Calculations on rock-salt VC (Fm$\bar{3}$m) with PBE yield a bulk elastic modulus of 309 GPa.
With SevenNet-0 (machine-learned potential), we obtain for InAlN$_2$ (indium aluminum nitride) (P3m1) a bulk elastic modulus of 165 GPa.